PBEsol + SOC + Landauer transport predicts that silver at a Σ7 (321)[-111] symmetrical tilt grain boundary in face-centered cubic iridium (substituted for Ir, areal solute concentration 3.62 atoms/nm²) (remark: the same calculation in r2SCAN missed its lab check on pure metals' clean boundaries; the solute changed the boundary's structure; the functionals differ widely on the added resistance; may not be converged) has an excess specific resistance relative to the clean boundary of -0.036 fΩ m², a resistance-area product of 0.707 fΩ m², a R̄ of 57.4 % and a Landauer–Büttiker conductance per unit area of 0.8127 ×10¹⁵ S/m².
PBEsol + Landauer transport gives S substituting for Cu at the (112)[1-10] symmetric tilt grain boundary in θ-CuAl₂ (with 1.21 solute atoms per square nanometre) (remark: the same calculation in r2SCAN missed its lab check on pure metals' clean boundaries; may include another fault beside the boundary; a lower structure may exist; may not be converged) an excess specific resistance relative to the clean boundary of 0.205 fΩ m², a resistance-area product of 0.721 fΩ m², a R̄ of 42.6 % and a Landauer–Büttiker conductance per unit area of 0.5904 ×10¹⁵ S/m².
LAK + Landauer transport gives interstitial S at the asymmetric 52.2° grain boundary (3 -4 0)/(2 -11 10) (Σ75) in bcc Mo (site ranked 85 of 93 from the most stable by a learned potential, 0.67 solute atoms per nm²) (remark: the same calculation in r2SCAN missed its lab check on pure metals' clean boundaries; the solute changed the boundary's structure) an excess specific resistance relative to the clean boundary of 0.111 fΩ m², a resistance-area product of 1.11 fΩ m², a mean electron reflection probability for incidence from the (3 -4 0) grain of 56.1 %, a mean electron reflection probability for incidence from the (2 -11 10) grain of 55.4 % and a Landauer–Büttiker conductance per unit area of 0.5025 ×10¹⁵ S/m².
r²SCAN + Landauer transport gives Si segregated to the Σ3 (112)[1-10] coherent twin STGB in body-centred cubic W (substituted for W, areal solute concentration 8.13 atoms/nm²) (remark: this method missed its lab check on pure metals' clean boundaries; the solute changed the boundary's structure; may not be converged) an excess specific resistance relative to the clean boundary of 1.05 fΩ m², a resistance-area product of 2.04 fΩ m², a R̄ of 63.1 % and a Landauer–Büttiker conductance per unit area of 0.3090 ×10¹⁵ S/m².